Computed values

HfNiAuAl [P-3m1, #164], Zr_Hf, substitution level 1/8 | MS-PBEl | average DOS within approximately ±0.4 eV of the Fermi level 0.443 states/eV per atom
Ag7Te3Se [Cm, #8], neutral V_Ag (site 5 of 5), supercell size: 33 atoms, reference: pure elements | OFR2 (remark: doubtful: it includes the strain energy of another functional's geometry) | E_f 0.27 eV